Computed values

| formula | symmetry | case | functional | remark | result |
|---|---|---|---|---|---|
| TiSi2 | Fddd | O migration by the interstitial mechanism, with a the shortest axis and c the longest | r2SCAN+rVV10 on rescaled r2SCAN geometries | not checked against measurements; reaching this path from the most stable site may cost more | activation energy for migration in the (010) plane neglecting zero-point energy 0.55 eV; energy barrier to diffusion parallel to the (010) plane with zero-point vibrational energy from r2SCAN 0.53 eV |
| gaseous tris(trimethylsilyl)antimony (Sb(SiMe3)3) | - | Si atom (bonded to 3 C and Sb; one of 3 alike), in the isolated-molecule limit | HSE06 ΔSCF on r2SCAN+rVV10 geometries | its lab check passed, but lacked some of these elements | Si 2p3/2 binding energy (referenced to the vacuum level, calibrated to one measured line) 105.38 eV; ΔE<sub>B</sub>(Si 2p3/2) relative to Si bound to 4 H in SiH<sub>4</sub>(g) -1.72 eV |
| the reaction SiHCH3* → SiCH3* + H* on Si-terminated TiSi(210) (axes b < c < a) | - | - | RPBE//rev-vdW-DF2 | - | barrier height from the adsorbed reactant to the transition state 0.64 eV |
| AlIr | No. 221 | isolated 0.85 nm thick (110) slab, 4 monolayers, 300 K, transport along [1-10] | r2SCAN meta-GGA | not checked against measurements | G<sub>ball</sub>/W 6.35 G₀/nm; area-normalized ballistic conductance 0.581 ×10¹⁵ S/m²; specific ballistic conductance (G/A) divided by its bulk value 1.90; fraction of bulk conductivity at the same constant scattering time 1.56 |